First-principles data

[RPBE//rev-vdW-DF2] the reaction CHC* → CH* + C* on Mo(110): forward activation barrier from the adsorbed reactant = 1.30 eV
[r2SCAN+rVV10//rev-vdW-DF2] side-chain bond scission in cyclo[C(C(C)(CH))CHCHC(CH2)CHCH]* to form cyclo[C(C(C)2)CHCHC(CH2)CHCH]* and H* on Ru(0001) (remark: the same calculation in rev-vdW-DF2 missed its lab check): forward activation barrier from the adsorbed reactant = 0.47 eV
[RPBE//rev-vdW-DF2] *CFO → *CO + *F over Rh(211) (remark: the saddle is mainly another motion than the bond's breaking): forward activation barrier from the adsorbed reactant = 0.27 eV
[rev-vdW-DF2] reaction Ir(cod)* → Ir* + cod* on Ir(111), cod: 1,5-cyclooctadiene (remark: this method missed its lab check; only an estimate, as no saddle converged): forward activation barrier from the adsorbed reactant = 2.62 eV